Sn3TiTe8 [R-3m]
functional: DFT-LDA
density of states within about 0.4 eV of the Fermi level: 0.660 states/eV per atom

Sr2AgZn [P4/mmm], neutral Zn vacancy, 32-atom cell
functional: DFT (PBEsol)
density of states within about 0.4 eV of the Fermi level: 0.753 states/eV per atom

BeCd3Te4 [I-42m]
functional: DFT (PBEsol)
shear modulus (Hill average): 18.23 GPa
Young's modulus (Hill average): 48.27 GPa
elastic constant C11: 61.85 GPa
elastic constant C12: 37.89 GPa
elastic constant C13: 37.82 GPa
elastic constant C33: 60.33 GPa

Cr8N [P4_2/mnm]
functional: SevenNet-l3i5 (machine-learned potential)
bulk modulus: 207 GPa

InGaPAs [Pmm2]
functional: DFT (PBEsol)
formation energy: -0.25 eV/atom

VW4CN4 [P3m1]
functional: r2SCAN meta-GGA
density of states within about 0.4 eV of the Fermi level: 0.398 states/eV per atom

HfTa2Nb2, film with its surfaces parallel to the (0001) planes, ca. 10 Å thick, in the ordered crystal's own setting, outermost Ta sites occupied by V
functional: r2SCAN meta-GGA
work function: 4.06 eV

Cs2ZnSi [Cmcm], (010) facet, 19.4 Å thin film
functional: HSE12s
work function: 2.07 eV

Pt5AuZn2 [Pbam], neutral antisite gold on the platinum sublattice (site 1 of 3), cell size N_atoms = 32
functional: HSE06 hybrid DFT
density of states within about 0.4 eV of the Fermi level: 0.559 states/eV per atom

HfZrNb2N4 [P3m1], (11-20) surface, 7.6 Å film
functional: PET-MAD-S 1.6 (machine-learned potential)
surface energy: 2.70 J/m2

Mo5B2P [Fmmm], gallium on the boron site, 1 of 8 replaced
functional: r2SCAN-L
remark: doubtful: it includes the strain energy of another functional's geometry
substitution energy: 2.22 eV

WRuB4 [P-6m2], (11-20) facet, 5.8 Å thin film
functional: DFT (PBEsol)
work function: 4.80 eV

ordered PuSb0.5P0.5 [P4/mmm]
functional: HSE12s
remark: doubtful: it includes the strain energy of another functional's geometry
energy of mixing from PuSb and PuP in the Fm-3m structure: -156.2 meV/atom

Ir2RhAl8 [Immm], (001) facet, 17.1 Å thin film
functional: DFT-LDA
work function: 4.59 eV

CaCu2Zn9 [P6/mmm], neutral copper self-interstitial, 36-atom supercell, elemental reference states
functional: DFT-LDA
remark: doubtful: it includes the strain energy of another functional's geometry
formation energy: 0.01 eV

NbV4In [F-43m], neutral antisite vanadium on the niobium sublattice, 24-atom supercell, elemental reference states
functional: DFT (PBEsol)
formation energy: 0.65 eV

PtZn3 [Pmmn], (100) facet, 4.4 Å thin film
functional: r2SCAN+SOC
remark: doubtful: it includes the strain energy of another functional's geometry
surface energy: 1.10 J/m2

ordered In0.6Ga0.4P0.8Sb0.2 [Cm]
functional: HSE06 hybrid DFT
volume: 25.1 Å³/atom

ordered Fe3Ga0.2Al0.8 [P4/mmm]
functional: r2SCAN meta-GGA
density of states within about 0.4 eV of the Fermi level: 0.452 states/eV per atom
spin polarisation near the Fermi level: -43.87 %
largest spin moment on one atom: 2.582 μB

Hf3Ir2CuAl3 [P-62m], (10-10) facet, 18.6 Å thin film
functional: DFT (PBEsol)
calculated band gap: 0.00 eV

ordered LaNiAs0.5P0.5 [P-6m2], neutral nickel vacancy (next to 3 P), cell size N_atoms = 24
functional: TASK
density of states within about 0.4 eV of the Fermi level: 0.376 states/eV per atom

SrMg2PtGe [I4mm], (100) facet, 4.4 Å thin film
functional: DFT (PBEsol)
work function: 2.73 eV

VO3 [C2/m], fluorine on the oxygen site (site 4 of 6), 1 of 24 replaced
functional: B1WC
calculated widest gap near the Fermi level: 1.538 eV
calculated gap between filled and empty levels: 0.788 eV
net spin moment of the cell: 5 μB
largest spin moment on one atom: 0.822 μB

LiCdInSe3 [Cm], phosphorus on the selenium site (next to 1 Cd, 2 In and 1 Li), 1 of 18 replaced
functional: r2SCAN meta-GGA
lattice constant a: 14.00 Å
lattice constant b: 4.223 Å
lattice constant c: 6.016 Å
mean distance from the doped site to its 4 nearest neighbours: 2.540 Å
change in volume per atom: -0.704 %